r2SCAN+rVV10//rev-vdW-DF2 run on the reaction CH2C(C)CH2* → CH2CCH2* + C* on Mo/N-terminated β-Mo2N(001) (remark: not checked against measurements) finished: ΔEr (each adsorbed species calculated separately) = -0.33 eV
optB88-vdW//rev-vdW-DF2 run on the reaction Ru(CH2CHCH2)(CH2CHCH)(cod)* → Ru(CH2CHCH2)(cod)* + CH2CHCH* on Ru(0001), cod: 1,5-cyclooctadiene (remark: this method puts whole depositions too far uphill) finished: ΔEr (each adsorbed species calculated separately) = -0.05 eV
optB88-vdW//rev-vdW-DF2 run on reaction cyclo[CCHCHCHCHCH]* → cyclo[CCCHCHCHCH]* + H* on Mo/Si-terminated tetragonal MoSi2(110) (remark: not checked against measurements) finished: ΔEr (each adsorbed species calculated separately) = -0.32 eV
optB88-vdW//rev-vdW-DF2 run on IrO(acac)(ads) → IrO(ads) + acac(ads) on Ir(211), acac: acetylacetonate (remark: this method puts whole depositions too far uphill) finished: ΔEr (each adsorbed species calculated separately) = -0.63 eV
optB88-vdW//r2SCAN+rVV10 run on amorphous SiO2 with 4.1 OH per nm², reaction [C2H3O2]* + Ti(NMe2)4 → NMe2* + [C2H3O2]Ti(NMe2)3 (Ti(NMe2)4 = tetrakis(dimethylamido)titanium) at a full inhibitor layer of acetic acid (bound by AcOH + OH* → C2H3O2* + H2O; 3.4 per nm²), less one molecule per cell,, 1.45 nm² cell (remark: not checked against measurements; one patch of a glass that a learned potential made; the separated products may be too high; the slab has a lower form) finished: reaction energy from the separated reactants to the separated products = -0.41 eV
rev-vdW-DF2//r2SCAN+rVV10 run on (0001) surface of rhenium carrying 1.0 Br per nm² on the terrace, etch step *Re + *Br → ReBr(g) (the Re is an adatom, and takes Br from the terrace), 1.05 nm² supercell (remark: not checked against measurements) finished: reaction energy with the products still adsorbed = 0.35 eV, reaction energy to the adsorbed product in its lowest form found = -0.07 eV
rev-vdW-DF2 run on fragmentation of adsorbed W(CH3)2 into W(CH3) and CH3 adspecies on Si-terminated t-WSi2(112) (remark: this method puts whole depositions too far uphill) finished: ΔEr (each adsorbed species calculated separately) = -0.57 eV
RPBE//rev-vdW-DF2 run on the reaction Ti(N(CH3)2)3(Cp)* → Ti(N(CH3)2)3* + (Cp)* on Al-terminated γ-TiAl(110) (remark: this method puts whole depositions too far uphill) finished: ΔEr (each adsorbed species calculated separately) = -0.76 eV